DFT results

When the reaction O-H* + Si2Cl6 → O-Si(SiCl3)Cl2* + HCl (first ligand exchange; SiCl3 = trichlorosilyl) on a-SiO2 surface, OH coverage 4.1 nm⁻² (1.45 nm² simulation cell) is calculated with r2SCAN+rVV10 (remark: one patch of a glass that a learned potential made), the r(Si-O), bond formed, in the product geometry is 1.62 Å and the r(H-O), bond formed, in the product geometry is 0.97 Å.